Simulation summary

Compound & System & Theory & Remark & Coverage-induced shift of the transition-state energy from its clean-surface value, both relative to the gas phase [eV] \\
\hline
CH$_{3}$CH$_{2}$I* → CH$_{3}$CHI* + H* on Ru(0001) already carrying 9.8 × 10¹⁴ O adatoms/cm² & 1.02 nm² cell & RPBE//rev-vdW-DF2 & the layer rearranges into a higher form than its reference, and a lower one may exist; the clean surface's value is doubtful & 1.67 \\
reaction Mo(CH2CHCH2)Cp(CO)2* → Mo(CH2CHCH2)(CO)2* + (Cp)* on Mo(321) precovered with 1.8 (Cp) per nm² & 1.67 nm² cell & r2SCAN+rVV10//rev-vdW-DF2 & the same calculation in rev-vdW-DF2 missed its lab check on clean surfaces' barriers; the barrier may be far too high, as the path may not begin at the reactant's lowest pose; a lower path, on which other bonds change too, may exist; the clean surface was searched harder than the layer; only an estimate, as no saddle converged & 5.11 \\